Simulation summary

Task: estimate the OFR2 result for Pd3CuNi2In6 (R-3).
Answer: formation energy -0.26 eV atom⁻¹

Task: estimate the DFT (LDA) result for ordered Sn0.25Ge0.5Si0.25O2 (C2/m) (remark: doubtful: it includes the strain energy of another functional's geometry).
Answer: formation energy -2.30 eV atom⁻¹